First-principles data

compound	case	functional	remark	result
adsorbate-free Pt(111)	one impact of a neutral 4 eV Xe atom, polar angle of incidence 45°, impact parameters of 0.88 Å and 1.29 Å with respect to two first-layer Pt atoms, surface temperature 0 K, depth counted downward from the top host atom	r²SCAN molecular dynamics	one trajectory, not a mean	kinetic energy of the slab (at 401.2 fs) 0.88 eV
bare Cu(111) slab	Cl atom (bonded to B, and to Cu of the surface) of intact adsorbed BCl2, 1.14 nm⁻² coverage	RPBE ΔSCF on r²SCAN+rVV10 geometries	its lab check passed, but had no case like this	core-level Cl 2p3/2 binding energy (from the Fermi level, calibrated to one measured line) 199.10 eV
amorphous In-Ga oxide (In:Ga = 1:1)	In atom (with a share of the trapped electrons; neighbours O at 2.10, 2.15, 2.19 and 2.30 Å; nearest metal In at 2.91 Å; 2.0 Å from the defect) at an O vacancy holding one H (charge -1; as H on metal; the missing O was bonded to 3 In and 1 Ga; nearest metals In at 2.0 Å, Ga at 2.1 Å, In at 2.2 Å, In at 2.4 Å and Ga at 3.2 Å)	LAK ΔSCF on r²SCAN geometries	not checked against measurements; a learned potential made the glass; it may ionize in a larger cell; metals trap two of the electrons, and in HSE06 such forms are almost never as stable as charge +1; without the cell's charged background, about 0.2 eV higher per unit of positive charge	core-level In 3d binding-energy shift (relative to its element's mean in the defect-free film) -1.06 eV
tetragonal Hf0.75Zr0.25O2 in P42/nmc with non-compensating O vacancies at 3.12% of the O sites	no applied stress, one SQS realization with cell contents Hf24Zr8O62	HSE06	not checked against measurements	mean optical permittivity 4.89